{"compound": "Na2ScSbS4", "space_group": "P2/m", "method": "DFT-PBEsol", "V/N [A^3/atom]": 21}
{"compound": "Ti2Ir9Ni", "space_group": "P4/mmm", "system": "Vac_Ir (q = 0) (site 3 of 4), 48-atom cell, chemical potentials of the pure elements", "method": "hybrid DFT (HSE06)", "remark": "doubtful: it includes the strain energy of another functional's geometry", "defect formation enthalpy ΔH_f [eV]": 3.2}
{"compound": "ZnSb2(001)", "space_group": "P2_1/c", "system": "4.3 Å thin film", "method": "DFT (r2SCAN)", "ionization potential (IP) [eV]": 5.1}
{"compound": "TiPtAu", "space_group": "P4/nmm", "method": "PET-OMat-S (machine-learned potential)", "V/N [A^3/atom]": 16}
{"compound": "Mg2CoBr6", "space_group": "P-31m", "system": "free-standing 2D crystal, 2L", "method": "HSEsol", "theoretical E_g [eV]": 3.6}
{"compound": "B3 lithium chloride", "lab value": "LiCl (rock salt, Fm-3m): band gap = 9.4 eV (mostly low-temperature values)", "method": "DFT (r2SCAN)", "theoretical minimum direct energy gap [eV]": 6.711}
{"compound": "Ba3Zn4Ge2", "space_group": "C2/m", "system": "(110) surface, 8.2 Å film", "method": "hybrid DFT (HSE06)", "workfunction [eV]": 3.0}
{"compound": "ordered W0.25Mo0.75SSe0.5Te0.5", "space_group": "P3m1", "method": "r²SCAN+D3(BJ)", "lattice constant a [angstrom]": 3.282, "unit-cell edge length c [angstrom]": 25.98}
{"compound": "Rh3In3Ga", "space_group": "R-3m", "system": "Ag_In, 8.33% Ag-doped", "method": "hybrid DFT (HSE06)", "average DOS within approximately ±0.4 eV of the Fermi level [states/eV per atom]": 0.331}
{"compound": "LaTiPO", "space_group": "P4/nmm", "system": "Zr_La, sublattice concentration 1/8", "method": "MS-PBEl", "average DOS within approximately ±0.4 eV of the Fermi level [states/eV per atom]": 0.472}
{"compound": "ordered Hf0.25Ti0.75Zn2", "space_group": "P3m1", "system": "Vac_Zn (q = 0) (site 3 of 4), 36 atoms per supercell", "method": "PBEsol+DMFT", "largest long-lived d-shell local moment in the paramagnetic state [Bohr magnetons]": 0.974, "largest equal-time local magnetic moment of any d shell [Bohr magnetons]": 1.925}
{"compound": "Ti2Ru3IrAl2", "space_group": "P4/mmm", "system": "Mo substituting for Ru (next to 4 Al and 4 Ti), 1 in 12", "method": "N12", "average DOS within approximately ±0.4 eV of the Fermi level [states/eV per atom]": 0.492}
{"compound": "PtGeTe", "space_group": "P2_13", "method": "PET-OMat-S (machine-learned potential)", "V/N [A^3/atom]": 21}
{"compound": "V2SnO6", "space_group": "Cm", "method": "DFT-PBEsol", "magnetic moment per atom [μB per atom]": 0.2}
{"compound": "BeCdZn2S4", "space_group": "Cm", "system": "Vac_Be (q = 0) (site 2 of 2), 32 atoms per supercell", "method": "r²SCAN+D3(BJ)-ATM", "cell spin magnetic moment [Bohr magnetons]": 1.999, "highest spin moment of any atom [Bohr magnetons]": 0.371}
{"compound": "Ba2La2SbAs", "space_group": "Cmcm", "method": "HSEsol", "V/N [A^3/atom]": 35}
{"compound": "V3RhPt4", "space_group": "Amm2", "method": "BEEF-vdW", "remark": "doubtful: it includes the strain energy of another functional's geometry", "formation enthalpy [eV/atom]": -0.4}
{"compound": "Ba4PBiO", "space_group": "I4mm", "system": "(100) surface, 7.7 Å film", "method": "DFT-PBEsol", "workfunction [eV]": 2.6}
{"compound": "Ti4NiZn(110)", "space_group": "P4/mmm", "system": "8.4 Å thin film", "method": "DFT (r2SCAN)", "workfunction [eV]": 4.0}
{"compound": "HfSnS4", "space_group": "P-3m1", "system": "Al_Sn, 25% Al-doped", "method": "ωB97X", "remark": "doubtful: the moment doesn't fit the electron count, so bands are partly filled on this k-mesh", "theoretical largest gap near E_F [eV]": 0.695, "theoretical highest occupied to lowest unoccupied eigenvalue gap [eV]": 0.000, "cell spin magnetic moment [Bohr magnetons]": 0.625, "highest spin moment of any atom [Bohr magnetons]": 0.232}
{"compound": "Ag8Cu", "system": "(100) film, about 9 Å thick ({731} on the underlying cubic axes)", "method": "DFT (r2SCAN)", "workfunction [eV]": 4.1}
{"compound": "CuSn4", "space_group": "P4/nbm", "system": "(101) surface, 4.3 Å film", "method": "r²SCAN+SOC", "average DOS within approximately ±0.2 eV of the Fermi level [states/eV per atom]": 0.444}
{"compound": "Ba2SrMg", "space_group": "P4mm", "system": "Vac_Ba (q = 0) (12-fold site), 32 atoms per supercell", "method": "mBEEF", "average DOS within approximately ±0.4 eV of the Fermi level [states/eV per atom]": 1.277}
{"compound": "Ti2Au(001)", "space_group": "I4/mmm", "system": "5.6 Å thin film", "method": "HSE03", "remark": "doubtful: it includes the strain energy of another functional's geometry", "E_surf [J/m²]": 3.1}
{"compound": "CoPd", "space_group": "R-3m", "lab value": "CoPd (phase not stated): ordered moment = 2 μB (for Co, neutron diffraction)", "method": "HSE12s", "remark": "doubtful: the cells may be in different spin or electronic states, so their differences needn't come from the stated change", "average DOS within approximately ±0.2 eV of the Fermi level [states/eV per atom]": 0.378, "DOS spin polarization near E_F [%]": -39.61, "highest spin moment of any atom [Bohr magnetons]": 2.482}
{"compound": "rhombohedral Sb", "space_group": "R-3m", "system": "Co substituting for Sb, 1 in 32", "method": "DFT (LDA)", "remark": "doubtful", "substitutional energy [eV]": 1.6}
{"compound": "Zn2In3", "space_group": "P6_3/mmc", "method": "DFT (LDA)", "average DOS within approximately ±0.4 eV of the Fermi level [states/eV per atom]": 0.372}
{"compound": "ordered Ba0.5Sr0.5CuSF", "space_group": "P4mm", "system": "Vac_Cu (q = 0), 32 atoms per supercell", "method": "PBEsol+D3(BJ)", "remark": "doubtful", "cell spin magnetic moment [Bohr magnetons]": 0.332, "highest spin moment of any atom [Bohr magnetons]": 0.026}
{"compound": "Ba3Cr2S6", "space_group": "R-3c", "system": "As substituting for S, 1 in 24", "method": "MACE-MPA-0 (machine-learned potential)", "remark": "not the ground state", "substitutional energy [eV]": 1.9}
{"compound": "LaBrI2", "space_group": "Cmcm", "method": "MACE-MPA-0+D3(BJ) (machine-learned potential)", "lowest ω_opt(Γ) (< 0 if imaginary) [cm^-1]": 43.52}
{"compound": "Fe7Ir", "space_group": "I4/mmm", "method": "r²SCAN+rVV10", "remark": "doubtful: it includes the strain energy of another functional's geometry", "formation enthalpy [eV/atom]": -0.1}
{"compound": "Pd3Au4AgSn8", "space_group": "P-3m1", "system": "neutral Ag-on-Au antisite (next to 2 Pd and 6 Sn), 48-atom cell, from the pure elements", "method": "SevenNet-0 (machine-learned potential)", "defect formation enthalpy ΔH_f [eV]": 0.3}